{"formula": "a-In-Ga-O (cation ratio In:Ga = 3:1)", "case": "In atom (bonded to 6 O; 3.49 Å from the defect) at interstitial H (charge -1; as H on metal; nearest metals In at 1.9 Å, In at 2.0 Å, In at 3.2 Å, In at 3.4 Å and In at 3.5 Å)", "xc": "DFT-r2SCAN", "remark": "such values missed their lab check, which had only other elements; a learned potential made the glass; usually not the lowest form at this charge", "quadrupole coupling C_Q of ¹¹⁵In [MHz]": 142, "field-gradient asymmetry η": 0.77}
{"formula": "a-InGaZnO₄ (low density, 5.53 g/cc)", "case": "In atom (bonded to 5 O; 2.68 Å from the defect) at an O vacancy holding two H (charge +2; as one H on metal and a hydroxyl; the missing O was bonded to 1 In, 1 Ga and 1 Zn; nearest metals Zn at 1.9 Å, In at 2.1 Å, Ga at 2.7 Å, Zn at 3.4 Å and Zn at 3.4 Å)", "xc": "HSE06 on r²SCAN geometries", "remark": "such values missed their lab check, which had only other elements; a learned potential made the glass", "quadrupole coupling C_Q of ¹¹⁵In [MHz]": 406}
{"formula": "amorphous oxide with a metal composition of In:Ga:Zn = 2:1:3", "case": "In atom (bonded to 6 O; 2.81 Å from the defect) at interstitial H (charge +1; as a hydroxyl; nearest metals Zn at 2.4 Å, Zn at 2.4 Å, In at 2.7 Å, In at 2.8 Å and In at 2.8 Å)", "xc": "HSE06 on r²SCAN geometries", "remark": "such values missed their lab check, which had only other elements; a learned potential made the glass", "quadrupole coupling C_Q of ¹¹⁵In [MHz]": -366}
{"formula": "amorphous oxide with a metal composition of In:Ga:Zn = 2:1:1", "case": "In atom (with a share of the trapped electrons; neighbours O at 2.12, 2.25, 2.26 and 2.30 Å; nearest metal Zn at 2.90 Å; 2.6 Å from the defect) at interstitial H (charge -1; as a hydroxyl; nearest metals In at 2.6 Å, Zn at 2.6 Å, In at 2.6 Å, In at 2.6 Å and Zn at 2.7 Å)", "xc": "HSE06 on r²SCAN geometries", "remark": "such values missed their lab check, which had only other elements; a learned potential made the glass; it may ionize in a larger cell; metals trap two of the electrons, and in HSE06 such forms are almost never as stable as charge +1", "quadrupole coupling C_Q of ¹¹⁵In [MHz]": -162, "field-gradient asymmetry η": 0.82}